DFT results

crystal  system  theory  remark  result
clean TiN (100) facet  reaction [C6H6N]* + ZrCp(NMe2)3 → NMe2* + [C6H6N]Zr(C5H5)(NMe2)2* (ZrCp(NMe2)3 = (cyclopentadienyl)tris(dimethylamido)zirconium) at a full inhibitor layer of aniline (bound by aniline → C6H6N* + ½ H2; 4.5 per nm²), less one molecule per cell,, 1.78 nm² periodic slab model  r²SCAN+rVV10  not checked against measurements  transition-state energy (relative to the separated reactants) 1.26 eV; activation barrier (from the adsorbed state) 2.04 eV
methylated amorphous SiO2 with 2.8 Si-CH3/nm² and 1.4 OH/nm² (model of SiOCH)  reaction CCTBA → Co2(CO)5(C6H10)* + CO (CCTBA = dicobalt hexacarbonyl tert-butylacetylene) at a full inhibitor layer of (dimethylamino)trimethylsilane (bound by SiMe3(NMe2) + H* → SiC3H9* + C2H7N; 0.7 per nm²), 1.45 nm² periodic slab model  optB88-vdW//r²SCAN+rVV10  not checked against measurements; one patch of a glass that a learned potential made; the slab may have a lower form  transition-state energy (relative to the separated reactants) 1.17 eV; activation barrier (from the adsorbed state) 2.21 eV; shift of the transition-state energy by the inhibitor (inhibited less uninhibited surface, each at its best site) 0.70 eV